DFT results

r²SCAN ΔSCF predicts that a Zn atom (with a share of the trapped electrons; neighbours O at 1.98, 2.03 and 2.19 Å; nearest metal Zn at 2.60 Å; 1.46 Å from the defect) at an O vacancy with one H 2.9 Å away (charge -1; as H on metal; the missing O was bonded to 4 Zn; the metals nearest to the vacant site are Zn at 1.5 Å, Zn at 1.6 Å, Zn at 1.8 Å, Zn at 2.3 Å and Zn at 3.2 Å) in amorphous oxide of In and Zn in the atomic ratio 1:2 (remark: not checked against measurements; a learned potential made the glass; it may ionize in a larger cell; metals trap two of the electrons, and in HSE06 such forms are almost never as stable as charge +1; without the cell's charged background, about 0.2 eV higher per unit of positive charge) has a Zn 2p core-level binding energy shift relative to the Zn average in the defect-free film of -0.04 eV.

HSE06 ΔSCF on r²SCAN geometries gives a Zn atom (with a share of the trapped electrons; neighbours O at 2.00, 2.03 and 2.06 Å; nearest metal Zn at 2.53 Å; 1.88 Å from the defect) at an O vacancy holding one H (charge -1; as H on metal; the missing O was bonded to 4 Zn; nearest metals Zn at 1.7 Å, Zn at 1.8 Å, Zn at 1.9 Å, Zn at 2.1 Å and Zn at 3.2 Å) in amorphous oxide of In and Zn in the atomic ratio 1:5 (remark: not checked against measurements; a learned potential made the glass; it may ionize in a larger cell; metals trap two of the electrons, and in HSE06 such forms are almost never as stable as charge +1; without the cell's charged background, about 0.2 eV higher per unit of positive charge) a Zn 2p core-level binding energy shift relative to the Zn average in the defect-free film of -0.37 eV.